{"compound": "BaNiSb", "space_group": "P2₁3", "method": "HISS", "calculated energy gap [eV]": 0.00}
{"compound": "3R-tungsten disulfide", "space_group": "R3m", "system": "two-dimensional structure, layer count 1", "method": "TASK", "electron affinity χ [eV]": 3.78}
{"compound": "CsKAcBiTe4", "space_group": "P2/m", "method": "DFT-r2SCAN", "S-wave velocity of the polycrystalline material [km s⁻¹]": 1.572, "Debye characteristic temperature from elastic data [K]": 149.1}
{"compound": "RuCu₃Al₄", "space_group": "P4/mmm", "method": "DFT-r2SCAN", "cell parameter a [Å]": 4.174, "c-axis length [Å]": 5.959}
{"compound": "Zr₂AgAl", "space_group": "P4/mmm", "system": "neutral V_Al center, 32 atoms/cell", "method": "DFT-r2SCAN", "density of states within about 0.4 eV of the Fermi energy [states/eV per atom]": 0.778}
{"compound": "Heusler FeCo₂Ge", "method": "DFT-r2SCAN", "remark": "doubtful: the average over energy may be far from the value at the Fermi level itself, and can even change the other way", "density of states within about 0.4 eV of the Fermi energy [states/eV per atom]": 0.242, "spin polarization near the Fermi level [%]": 23.80}
{"compound": "Ta₂VSi₂", "space_group": "P4/mbm", "method": "DFT-HSE06", "calculated energy gap [eV]": 0.00}
{"compound": "VRhNiZn", "space_group": "P4mm", "method": "PET-OMat-S (machine-learned potential)", "enthalpy of formation [eV atom⁻¹]": -0.30}
{"compound": "ZrNiCuSi₂(100)", "space_group": "I4̄m2", "system": "3.7 Å thin film", "method": "DFT-PBEsol", "density of states within about 0.2 eV of the Fermi energy [states/eV per atom]": 0.624}
{"compound": "Y₂GeCl₂", "space_group": "P3̄m1", "system": "two-dimensional structure, layer count 1", "method": "r2SCAN+rVV10", "calculated energy gap [eV]": 0.33}
{"compound": "Sc₄IrBi₂", "space_group": "C2/c", "system": "Pt_Ir center, 1 of 4 replaced", "method": "DFT-r2SCAN", "substitutional energy [eV]": -0.46}
{"compound": "MgPd5Ga", "space_group": "P4/mmm", "system": "neutral Mg-on-Pd antisite (12-fold site), 28-atom cell", "method": "rev-vdW-DF2", "density of states within about 0.4 eV of the Fermi energy [states/eV per atom]": 0.503}
{"compound": "hexagonal-diamond Ge", "space_group": "P63/mmc", "system": "Li substituting for Ge, 2.08% Li", "method": "DFT-PBEsol", "calculated energy separation between the highest filled and lowest empty states [eV]": 0.000}
{"compound": "Cr3Si-type Mo₃Al", "system": "Bi_Mo center, Bi doping level: 16.7%", "method": "WC", "density of states within about 0.4 eV of the Fermi energy [states/eV per atom]": 0.784}
{"compound": "VPd₃", "space_group": "Pm3̄m", "system": "Pb_V center, Pb doping level: 25%", "method": "DFT-PBEsol", "remark": "not the ground state", "density of states within about 0.4 eV of the Fermi energy [states/eV per atom]": 0.883, "spin polarization near the Fermi level [%]": 61.68, "net spin magnetization integrated over the cell [μB]": 3.326, "maximum spin magnetic moment on a single atom [μB]": 1.175}
{"compound": "strontium zinc oxide(101̄0)", "space_group": "P3₁21", "system": "11.4 Å thin film", "method": "MACE-MPA-0+D3(BJ) (machine-learned potential)", "specific surface energy [J/m2]": 1.24}
{"compound": "LiMgBN2", "space_group": "I-4m2", "system": "(100) surface, 3.8 Å film", "method": "DFT-HSE06", "specific surface energy [J/m2]": 0.67}
{"compound": "TiNiAl6", "space_group": "C2", "method": "DFT-r2SCAN", "density of states within about 0.4 eV of the Fermi energy [states/eV per atom]": 0.386}
{"compound": "RbTe", "space_group": "P6̄2m", "method": "DFT-PBEsol", "enthalpy of formation [eV atom⁻¹]": -0.81}
{"compound": "WMo₂S₄Te₂", "space_group": "Cm", "system": "two-dimensional structure, 2-layer-thick film", "method": "HISS+SOC", "remark": "doubtful", "hole effective mass (harmonic mean over directions) [m_e]": 0.408}
{"compound": "Ta₂NbW₃C₆", "space_group": "Cm", "system": "Mo_W center (site 2 of 3), 1 of 6 replaced", "method": "DFT-PBEsol", "density of states within about 0.4 eV of the Fermi energy [states/eV per atom]": 0.510}
{"compound": "In2VO5", "space_group": "Cmcm", "system": "(010) surface, 10.7 Å film", "method": "HISS", "maximum spin magnetic moment on a single atom [μB]": 1.331}
{"compound": "SrTa2O6", "space_group": "P-31m", "system": "(10-11) surface, 10.4 Å film", "method": "DFT (LDA)", "remark": "doubtful: it includes the strain energy of another functional's geometry", "specific surface energy [J/m2]": 0.87}
{"compound": "V₂W", "system": "film with its surfaces parallel to the (101̄0) planes, ~11 Å thick ({211} of the parent cubic lattice), outermost V replaced by Cr", "method": "MS-PBEl", "density of states within about 0.2 eV of the Fermi energy [states/eV per atom]": 0.972}